Simulation summary

surface reaction CH3CNCH3_ads → CH3N_ads + CH3C_ads on NiAl(100), Al termination by rev-vdW-DF2 => C-N bond length in the transition state (breaking bond) 2.72 Å, abs(ν_imag) at the TS, rigid slab 140 cm-1, net atomic Bader charges summed over the adsorbate in the transition state -2.63 e, ZPE correction to the forward barrier -0.10 eV
S_W at the (114)[1-10] symmetric tilt grain boundary in C11b WSi2, substituted for the most compressed W atom, one solute atom per 0.82 nm² of grain boundary by DFT (r2SCAN) (remark: not checked against measurements) => E_seg relative to a substitutional site in bulk WSi2 (negative if bound) -0.33 eV
CH3CH2OH* → CH3CH2O* + H* on Mo(110) precovered with 10.7 CO/nm², supercell area of 1.12 nm² by harmonic transition-state theory on rev-vdW-DF2 (remark: this method missed its lab check on clean surfaces' barriers) => log10 of the forward rate coefficient in s⁻¹ at 200 °C 9.8, log10 of the forward rate coefficient in s⁻¹ at 300 °C 10.4, log10 of the forward rate coefficient in s⁻¹ at 400 °C 10.8, 300 °C reverse rate constant per site at unit coverages, log10(k/s⁻¹) 0.9
4H-SiC in P63mc, Mg on Si's site next to O on C's site, 4H polytype, charge +1, spin 1/2, on the hexagonal site of C and the quasi-cubic site of Si, about C1 symmetry, nucleus: C with 4 Si at 1.88 to 1.90 Å, 2.89 Å from the atom with the most spin, the higher in isotropic coupling's size of 2 such by PBEsol on HSE06 geometries => isotropic ¹³C hyperfine coupling constant 9.36 MHz, ¹³C anisotropic hyperfine parameter b (A∥ = a + 2b) 5.95 MHz, site spin magnetisation (Voronoi-cell integration) 0.055 electrons
gallium nitride, substitutional tin impurity at the gallium site adjacent to a substitutional iron impurity at the gallium site (SnGa–FeGa), charge 0, spin 2, about Cs symmetry, nucleus: Sn with 4 N at 2.00 to 2.07 Å, part of the defect, 3.25 Å from the atom with the most spin by r2SCAN on HSE06 geometries (remark: the isotropic part lacks core polarization) => isotropic ¹¹⁹Sn hyperfine coupling constant A_iso 42.2 MHz, ¹¹⁹Sn dipolar hyperfine coupling T (A∥ = a_iso + 2T) -0.97 MHz
acetylacetone (enol) adsorbed on AlN(10-10), with one OH on each top Al and one H on each top N, molecularly adsorbed at 1.08 per nm² by rev-vdW-DF2//r2SCAN+rVV10 (remark: not checked against measurements; the surface is metastable, as it has a lower form) => binding energy to the surface (negative if bound) -0.56 eV
Zn-site-doped InGaZnO4 (R3m, W/(W + Zn) = 4 at.%, N_W = 4.9×10²⁰ cm⁻³), Ga–Zn layer-segregated crystal, periodically repeated neutral dopant, fixed undoped r2SCAN cell, 3m-symmetric site, no spin–orbit coupling by DFT (r2SCAN) (remark: not checked against measurements) => magnetic moment per impurity atom 2.02 μB, on-site magnetic moment of tungsten 1.49 μB, magnetic moment on the nearest neighbors of W 0.13 μB
amorphous oxide of Ga and Zn in the atomic ratio 1:2, O atom (bonded to 2 Ga and 2 Zn; 3.12 Å from the defect) at an O vacancy (charge 0; the missing O was bonded to 2 Ga and 2 Zn; nearest metals Ga at 1.5 Å, Zn at 1.5 Å, Ga at 1.9 Å, Zn at 2.9 Å and Ga at 3.5 Å) by HSE06 on r2SCAN geometries (remark: such values missed their lab check; a learned potential made the glass) => ¹⁷O QCC (C_Q) -2.22 MHz